1. ordered Si<sub>0.5</sub>Sn<sub>0.5</sub> (R3m): DFT-PBE (remark: doubtful) density of states within about 0.2 eV of the Fermi level 0.128 states/eV per atom
2. EuIn2As2 (P63/mmc): DFT-r2SCAN largest spin moment on one atom 6.838 μB
3. C (R-3m), +1.2% biaxial strain in the (0001) plane: TPSS calculated band gap 0.00 eV; vs measured: unstrained C (diamond, Fd-3m): band gap 5.5 eV (298 K)
4. TiWRu2 (P4/mmm), -3% biaxial strain in the (001) plane: PW91 density of states within about 0.2 eV of the Fermi level 0.674 states/eV per atom, mean Fermi velocity 5.062 10⁵ m/s
5. CoAgCu<sub>4</sub> (Pm): DFT (LDA) magnetic moment 0.22 μB per atom
6. ordered In<sub>0.5</sub>Ga<sub>0.5</sub>P<sub>0.5</sub>As<sub>0.5</sub> (R3m), -0.75% uniaxial strain along [11-20]: DFT-PBE volume 25.0 Å³ per atom
7. MgCd<sub>2</sub>SSe<sub>2</sub> (Imm2): DFT-PBE volume 27.3 Å³ per atom
8. Y<sub>2</sub>RhZn (P4/mmm), -3% biaxial strain in the (001) plane: MACE-MPA-0 (machine-learned potential) energy relative to the unstrained cell 13.93 meV/atom, mean in-plane stress, positive in tension -3.216 GPa
9. ordered CuIn<sub>0.5</sub>Al<sub>1.5</sub> (Fmm2), +2.25% shear strain between [001] and [010]: DFT-PBEsol mean distance to the nearest neighbour 2.565 Å, shortest distance from In to its first shell of neighbours 2.680 Å, longest distance from In to its first shell of neighbours 3.401 Å
10. Mg<sub>2</sub>Co<sub>3</sub>Pt<sub>3</sub>C<sub>2</sub> (P-4m2): DFT-PBEsol volume 12.5 Å³ per atom
11. WMo<sub>2</sub>S<sub>6</sub>, 2D slab: DFT-PBE lattice constant a 3.186 Å, lattice constant b 16.55 Å, mean distance to the nearest neighbour 2.412 Å, height between the outermost atoms 3.132 Å
12. Na2InCl3 (P-3m1): DFT-PBEsol formation energy -1.48 eV per atom
13. LiAsF<sub>6</sub> (R-3), +1.6% biaxial strain in the (0001) plane: SCAN calculated band gap 6.39 eV
14. InAlAs2 (P-4m2), on the lattice of InAlP2: DFT-PBEsol elastic constant C33 122.0 GPa, elastic constant C44 38.27 GPa, Poisson's ratio (Hill average) 0.368, longitudinal speed of sound in a polycrystal 5.131 km/s, transverse speed of sound in a polycrystal 2.343 km/s, elastic Debye temperature 277.6 K
15. Ni<sub>3</sub>Mn (Pm-3m), on the lattice of Be3Mn: PET-OMat-S (machine-learned potential) (remark: without LO-TO splitting) highest zone-center phonon 463 cm⁻¹
16. Be3CdO4 (I-42m): r2SCAN+rVV10 hole mass (harmonic mean over directions) 2.244 m_e
17. Sr2MnCoO6 (P4/mmm): AM05 (remark: doubtful: it includes the strain energy of another functional's geometry) formation energy -2.07 eV per atom
18. MnZnSe<sub>2</sub> (C2/m), +1% biaxial strain in the (001) plane: DFT-PBEsol volume 18.8 Å³ per atom
19. TaNbCo6 (P4/mmm), +3% uniaxial strain along [001]: DFT-PBE density of states within about 0.2 eV of the Fermi level 0.980 states/eV per atom
20. GaIn<sub>2</sub>AsSb<sub>2</sub> (Imm2): DFT-PBEsol density 5.637 g/cm³, mean distance to the nearest neighbour 2.612 Å, lattice constant a 4.404 Å, lattice constant b 13.27 Å, lattice constant c 6.226 Å, mean distance from the In site to its 4 nearest neighbours 2.761 Å
21. rock salt LiH, +2% biaxial strain in the (001) plane: GW (G0W0 from PBE) calculated smallest direct gap 4.821 eV
22. Te<sub>2</sub>MoO<sub>9</sub> (P-3m1), at 9 GPa: DFT-PBE electron effective mass 0.22 electron masses
23. Ba<sub>2</sub>ZnGeO<sub>5</sub> (Pmm2): DFT-PBE formation energy -1.96 eV per atom
24. Sn2ZnO3 (C2/m): LAK volume 17.1 Å³ per atom